First-principles data

r2SCAN gives orthorhombic LaAuZn in Pnma, no. 62 a magnitude of e²qQ/h at the Au site of 420 MHz and a highest nuclear quadrupole resonance frequency of gold of 210 MHz.

r2SCAN+U gives KPuIrO6 in Imma a magnitude of e²qQ/h at the Ir site of 199 MHz and a highest nuclear quadrupole resonance frequency of iridium of 99.6 MHz.

r2SCAN+rVV10 predicts that monoclinic BaAuSbTe<sub>3</sub> in P2<sub>1</sub>/m, no. 11 has a magnitude of e²qQ/h at the Au site of 73.9 MHz and a highest nuclear quadrupole resonance frequency of gold of 41.9 MHz.

r2SCAN predicts that hexagonal Nb<sub>2</sub>IrGa<sub>3</sub> in P6<sub>3</sub>/mmc, no. 194 has a magnitude of e²qQ/h at the Ir site of 49.6 MHz and a highest nuclear quadrupole resonance frequency of iridium of 24.8 MHz.

r2SCAN gives BaIrZn2Sn in P4/mmm a magnitude of e²qQ/h at the Ir site of 145 MHz and a highest nuclear quadrupole resonance frequency of iridium of 72.5 MHz.

r2SCAN predicts that monoclinic Ni<sub>2</sub>RuIr in Cm, no. 8 has a magnitude of e²qQ/h at the Ir site of 169 MHz and a highest nuclear quadrupole resonance frequency of iridium of 86.9 MHz.

r2SCAN gives Zr4IrBi2 in I4/mcm a magnitude of e²qQ/h at the Ir site of 72.0 MHz, a highest nuclear quadrupole resonance frequency of iridium of 36.0 MHz and an EFG asymmetry parameter η at the Bi site of 0.29.

r2SCAN gives Ba3AuGa in C2/m a magnitude of e²qQ/h at the Ga site of 19.0 MHz and a highest nuclear quadrupole resonance frequency of gallium of 9.59 MHz.

r2SCAN predicts that orthorhombic Ti<sub>3</sub>Ni<sub>2</sub>Ir in Cmmm, no. 65 has a magnitude of e²qQ/h at the Ir site of 222 MHz and a highest nuclear quadrupole resonance frequency of iridium of 120 MHz.

r2SCAN gives orthorhombic SrIrAl in Pbcm, no. 57 a magnitude of e²qQ/h at the Ir site of 334 MHz and a highest nuclear quadrupole resonance frequency of iridium of 168 MHz.

r2SCAN predicts that hexagonal ThHg<sub>3</sub> in P6<sub>3</sub>/mmc, no. 194 has a magnitude of e²qQ/h at the Hg site of 163 MHz and a highest nuclear quadrupole resonance frequency of mercury of 92.4 MHz.

r2SCAN predicts that Cu2AuSiSe4 in I-42m has a magnitude of e²qQ/h at the Au site of 134 MHz and a highest nuclear quadrupole resonance frequency of gold of 66.8 MHz.

r2SCAN predicts that orthorhombic K<sub>2</sub>Ir(NH<sub>3</sub>)Cl<sub>5</sub> in Pnma, no. 62 has a magnitude of e²qQ/h at the Ir site of 252 MHz and a highest nuclear quadrupole resonance frequency of iridium of 126 MHz.